r2SCAN, of the electrons alone gives ScC₂O₄Br₃ [C2/m] a real part of the refractive index of 1.702 and a double refraction of 0.107. PBE predicts that LaMgSi2 [I41/amd] has a volumetric mass density of 4.21 g/cm³, a decomposition energy ΔEd (compound minus competing phases) of -29 meV per atom, a cohesion energy of 4.29 eV/atom and a density of states at the Fermi energy of 0.25 per eV per atom.